Computed values

PBE run on ZrWO2 (No. 174), under 8 GPa pressure finished: unit-cell edge length a = 4.888 Å, unit-cell edge length c = 6.779 Å, volumetric mass density = 10.90 g/cm^3, mean nearest-neighbour distance = 2.150 Å, shortest center-to-vertex distance in the W coordination polyhedron = 2.206 Å, longest W–neighbour distance in the first coordination sphere = 2.251 Å
PBE+D3(BJ) run on InAlAsSb (No. 25), +3.6% uniaxial strain parallel to [001] (remark: without LO-TO splitting) finished: ω_max(Γ) = 330 1/cm
LDA+SOC run on HfZrSe6, sheet, +2% biaxial strain in its plane (remark: doubtful) finished: E_vac − E_CBM = 5.14 eV
LDA run on GeSSe, isolated sheet (remark: without LO-TO splitting) finished: ω_max(Γ) = 366 1/cm
SevenNet-l3i5 (machine-learned potential) run on θ-tantalum nitride (No. 187) finished: formation energy from the elements = -1.18 eV per atom [experiment: TaN (hexagonal): formation enthalpy -251 kJ/mol (298 K)]
PBEsol run on BaPb3 (R-3m), -0.75% biaxial strain in the (0001) plane (remark: doubtful) finished: E_strain = 0.728 meV/atom
LDA run on rubidium cadmium chloride (No. 186), same cell size and shape as RbCdBr3 (remark: doubtful: the cells may differ in a second way, such as a distortion that only some of them made, so their differences needn't come from the stated change) finished: me* = 0.40 m_e
revPBE run on AgAuGa2O4 (No. 187) (remark: doubtful: it includes the strain energy of another functional's geometry) finished: formation energy from the elements = -1.05 eV per atom